{"formula": "Ga3AlO6", "sg": "Cm", "case": "at a pressure of 3 GPa", "xc": "DFT-PBEsol", "longest Ga bond length in the first coordination shell [Å]": 2.054, "ΔV/V0 [%]": -1.652}
{"formula": "Ga3AlP3As", "sg": "Cm", "case": "uniaxial [010] strain of -3%", "xc": "DFT-PBEsol", "longest Ga bond length in the first coordination shell [Å]": 2.439, "average transverse strain [%]": 0.703}
{"formula": "LaPdGa2", "sg": "Cmmm", "case": "uniaxial [001] strain of -2%", "xc": "DFT-PBE", "longest Ga bond length in the first coordination shell [Å]": 2.619, "average transverse strain [%]": 0.588}
{"formula": "InGa2P3", "sg": "Imm2", "case": "(001) in-plane biaxial strain of +1%", "xc": "DFT-PBEsol", "longest Ga bond length in the first coordination shell [Å]": 2.384, "out-of-plane strain normal to (001) [%]": -0.959}
{"formula": "InGaAl2P4", "sg": "Cm", "case": "(001) in-plane biaxial strain of -3%", "xc": "DFT-PBEsol", "longest Ga bond length in the first coordination shell [Å]": 2.378, "out-of-plane strain normal to (001) [%]": 2.611}
{"formula": "GaAlN2", "sg": "Pmn21", "case": "(001) in-plane biaxial strain of +0.8%", "xc": "DFT-PBE", "longest Ga bond length in the first coordination shell [Å]": 1.990, "out-of-plane strain normal to (001) [%]": -0.382}
{"formula": "Ga4Al4N5P3", "sg": "Pm", "case": "uniaxial [001] strain of -2.25%", "xc": "DFT-PBE", "longest Ga bond length in the first coordination shell [Å]": 2.289, "average transverse strain [%]": 0.677}
{"formula": "GaSb3SeTe5", "sg": "Imm2", "case": "uniaxial [010] strain of +2%", "xc": "DFT-PBEsol", "longest Ga bond length in the first coordination shell [Å]": 3.125, "average transverse strain [%]": -0.381}